Calculated properties

crystal, space group, system, functional, remark, result
Al(CH3)I2* → AlI2* + CH3* on Al-terminated γ-TiAl(110), -, -, RPBE//rev-vdW-DF2, this method puts whole depositions too far uphill, reaction energy at infinite separation of the adsorbed species 0.06 eV
Si(100)-2×1 with each dimer capped by one NH2 and one H and all NH2 aligned along one side of the row, -, "etch step (*Si)2(*SiH)Si(NH2) + HF(g) → (*Si)2(*SiH)SiF + NH3(g) (HF replacing NH2), 1.18 nm² slab model", HSE06-D3(BJ)//r2SCAN+rVV10, r2SCAN+rVV10 missed its lab check on barriers, E_act (adsorbed reactants → TS) 0.48 eV; transition-state energy minus the sum of the isolated reactant energies -0.26 eV; reverse activation barrier with respect to the adsorbed final state 0.82 eV
ordered Sc0.125Al0.875N, Cm, "Ta substituting for Al, ordered alloy, Wyckoff position 2a, neighbors: 4 N, mean distance 1.91 Å, optimal growth conditions for incorporation on this site, element-referenced chemical potentials Ta: -0.43 eV, Al: -0.35 eV", r2SCAN with HSE06 band edges, the host itself is unstable; the chemical potentials are unsure; the defect may not keep this charge in a larger cell; an unsure finite-size correction; not checked against measurements, defect formation energy of the -3 charge state for EF at the valence band edge 19.58 eV
amorphous TiO2 with 4.1 OH per nm², -, "tetrakis(dimethylamido)hafnium adsorbed on a full inhibitor layer of acetic acid (bound by AcOH + OH* → C2H3O2* + H2O; 4.1 per nm²), less one molecule per cell,, 1.46 nm² cell", optB88-vdW//r2SCAN+rVV10, not checked against measurements; one patch of a glass that a learned potential made, "molecular adsorption energy, E(surface + molecule) − E(surface) − E(molecule) -1.22 eV"